DFT results

Compound	Space group	Functional	Remark	Formation enthalpy [eV/atom]
Co<sub>2</sub>NiSi<sub>6</sub>	P-3m1	LDA	doubtful: it includes the strain energy of another functional's geometry	-0.59
N<sub>5</sub>Sc<sub>4</sub>Y	I4/m	PBEsol	-	-1.98
SeTe	I4/mmm	PBEsol	-	0.04
C<sub>4</sub>Si<sub>3</sub>Ta	P3m1	LDA	doubtful: it includes the strain energy of another functional's geometry	-0.11
CaHgMg<sub>2</sub>S<sub>4</sub>	R3m	SevenNet-l3i5 (machine-learned potential)	-	-1.18
ordered Ta<sub>0.25</sub>Nb<sub>0.75</sub>N	C2	LDA	doubtful: it includes the strain energy of another functional's geometry	-1.55
Pd<sub>4</sub>Se	P-42<sub>1</sub>c	PBEsol	-	-0.17
ordered Fe<sub>2</sub>Sb<sub>0.5</sub>P<sub>0.5</sub>	P4mm	revPBE	doubtful: it includes the strain energy of another functional's geometry	0.05